At the DFT (r2SCAN) level, orthorhombic Ti2CrCoPt2Al2 in #22 (remark: doubtful: it includes the strain energy of another functional's geometry) shows an energy relative to the P-4m2 order of 75.77 meV/atom.
At the SOGGA level, orthorhombic HgCdSeTe in #42 shows an energy relative to the P-4m2 order of -0.707 meV/atom.
At the WC level, orthorhombic BAlPSb in #25 (remark: doubtful: it includes the strain energy of another functional's geometry) shows an energy relative to the P-4m2 order of 11.72 meV/atom.
According to DFT (r2SCAN), monoclinic Cs2BaCdAs2 in #5 has an energy relative to the P-4m2 order of -6.720 meV/atom.
At the hybrid DFT (HSE06) level, tetragonal Ni2SSe in #132 (remark: doubtful: it includes the strain energy of another functional's geometry) shows an energy relative to the P-4m2 order of -4.277 meV/atom.
At the hybrid DFT (HSE06) level, tetragonal In4PAsSb2 in #121 (remark: doubtful: it includes the strain energy of another functional's geometry) shows an energy relative to the P-4m2 order of -7.257 meV/atom.
At the DFT (r2SCAN) level, Cs3RbSe2 in Ibam shows an energy relative to the P-4m2 order of -3.717 meV/atom.
At the hybrid DFT (HSE06) level, orthorhombic Ti2Rh2Co2ZnAl in #47 (remark: doubtful: it includes the strain energy of another functional's geometry) shows an energy relative to the P-4m2 order of 8.741 meV/atom.